r2SCAN+rVV10 predicts that a gain peak (mostly the antisymmetric deformation of CH3 bonded to C) in the infrared difference spectrum (after less before, reacting groups only, field normal to the surface, 20 cm-1 line width) of the step N-H* + Si(nPr)(OMe)3 → N-Si(nPr)(OMe)2* + MeOH on β-Si3N4(0001) (NH2: 6.0 nm⁻², NH: 6.0 nm⁻²) (1.5 nm² supercell) (remark: such values missed their lab check in r2SCAN+rVV10; the product may have lower forms) has a harmonic vibrational wavenumber ν̃ of 1482 cm^-1.
rev-vdW-DF2 gives outward oxygen transport at the (111)-oriented palladium surface (9 O adatoms per cell (15.1 nm⁻²), the most weakly bound one resurfacing from its preferred site at most 2.15 Å deep to its preferred surface site while the rest remain adsorbed) (remark: not checked against measurements; a host atom moved far off its site; metastable, as a structure with a displaced host atom lies over 1 eV lower; the highest saddle may be that of a move along the surface; the saddle leads to a state with a displaced host atom; not the effective barrier, as the route passes a lower minimum that would trap the atom) a transition-state energy relative to the initial state, excluding zero-point energy of 1.50 eV.
rev-vdW-DF2 predicts that the band of the bend of CH bonded to two C and Ir (mixed with the C-C stretch of CH2 bonded to two C; the 5th highest in wavenumber of 8 such; 2 modes per cell) at the reacting site after the step O-H* + Ir(EtCp)(cod) → O-Ir(cod)* + EtCpH (cod = 1,5-cyclooctadiene) on α-cristobalite SiO2(101) surface with 4.9 single silanol groups per nm² (1.6 nm² supercell) (remark: such values missed their lab check in r2SCAN+rVV10; the product may have lower forms) has a harmonic freq. (intensity-weighted avg.) of 961 cm^-1.
transition-state theory on r2SCAN+rVV10 predicts that the reaction O-H* + O-Ti(OEt)3* → (O)2Ti(OEt)2* + EtOH (later ligand exchange; following O-H* + Ti(OEt)4 → O-Ti(OEt)3* + EtOH; the grafted Ti is bonded to one O and one OH of the surface) on hydroxylated anatase TiO2(001) (4.7 terminal OH nm⁻²) (surface cell area 1.28 nm²) (remark: this method missed its lab check on barriers; a higher saddle may lie on the way; a lower path may exist; the products lie above the transition state) has a log₁₀ of the first-order rate constant for barrier crossing at 100 °C, in s⁻¹ of 3.6, a log₁₀ of the first-order rate constant for barrier crossing at 200 °C, in s⁻¹ of 5.8, a log₁₀ of the first-order rate constant for barrier crossing at 300 °C, in s⁻¹ of 7.2 and a log₁₀ of the first-order rate constant for barrier crossing at 400 °C, in s⁻¹ of 8.2.